At the r2SCAN level, tetragonal Cu1 Mg1 Pt1 Zn1 in I-4m2 shows a reflectivity for light of wavelength 450 nm of 42 %, a reflectivity for light of wavelength 550 nm of 69 %, a reflectivity for light of wavelength 633 nm of 76 % and a reflectivity for light of wavelength 650 nm of 77 %. According to r2SCAN+rVV10, Cs3CdGe2Br9 in P-3m1 has a shortest Ge–Br distance of 2.74 Å, a shortest Cd–Br distance of 2.75 Å and a shortest Cs–Br distance of 3.87 Å. According to r2SCAN, monoclinic Ag1 Os1 Th2 in P2_1/m has a thorium 6d occupation number per atom of 2.8, a normalized first moment of the occupied Th 6d projected density of states about E_F of -2.29 eV, a thorium 5f occupation number per atom of 0.5, a normalized first moment of the occupied Th 5f projected density of states about E_F of -1.86 eV, an osmium 5d occupation number per atom of 7.0 and a normalized first moment of the occupied Os 5d projected density of states about E_F of -2.28 eV. According to r2SCAN, Ra2CaOsO6 in Fm-3m has an interband imaginary permittivity ε″ at 0.5 eV of 0.86, an interband imaginary permittivity ε″ at 0.75 eV of 0.20, an interband imaginary permittivity ε″ at 1 eV of 1.4, an interband imaginary permittivity ε″ at 1.25 eV of 5.1, an interband imaginary permittivity ε″ at 1.5 eV of 0.56 and an interband imaginary permittivity ε″ at 2 eV of 0.64. According to r2SCAN, monoclinic Bi1 Ga3 In1 in C2/m has a computed band gap including spin-orbit coupling of 0.00 eV. At the r2SCAN level, orthorhombic Ir6 V1 W5 in Immm shows a plasma frequency ω_p of 6.78 eV, an rms Fermi velocity ⟨v_F²⟩^(1/2) of 7.31 ×10⁵ m/s, a resistivity–mean free path product (ρλ) of 8.28 ×10⁻¹⁶ Ω m², an ω_p,min of 6.28 eV, a max. plasma freq. of 7.33 eV and a ρλ product along the best axis of 6.89 ×10⁻¹⁶ Ω m². At the r2SCAN level, trigonal Au7 La2 Zn12 in P-3 shows a volume of 18.6 Å³/atom. According to r2SCAN, orthorhombic Ag5 Al7 Ba1 in Imm2 has a bare Drude plasma energy of 4.62 eV, a minimum unscreened plasma energy over polarizations of 4.33 eV, a lowest plasmon energy ħω_pl of 11.77 eV, a quasi-static Q_LSPR (−ε_1/ε_2) at 633 nm of 0.26, an opaque-surface solar absorptance α_sol of 33 % and a visible light transmittance of a 10 nm film of 15 %. At the r2SCAN+U level, beta-CsCoO2 shows an EFG tensor eigenvalue V_zz for Cs of 7.00 ×10²¹ V/m², a η_Q(Cs) of 0.35, an absolute value of the nuclear quadrupole coupling constant of cesium of 0.581 MHz, a highest zero-field quadrupole resonance frequency of the Cs nuclei of 0.123 MHz, an EFG tensor eigenvalue V_zz for Co of 14.5 ×10²¹ V/m² and a η_Q(Co) of 0.72. At the r2SCAN level, orthorhombic Fe1 Mn1 Si1 in Pnma shows a volume of 12.2 Å³/atom. At the r2SCAN level, La2GaSn in P21/m shows a μ_0M of 0.097 T and a spin polarization of the density of states at the Fermi level of 32 %. At the r2SCAN+rVV10 level, tetragonal Cl6 Pb2 Tl1 in P4_2/mnm shows a chlorine 3p occupation number per atom of 5.4 and a normalized first moment of the occupied Cl 3p projected density of states about E_F of -2.76 eV.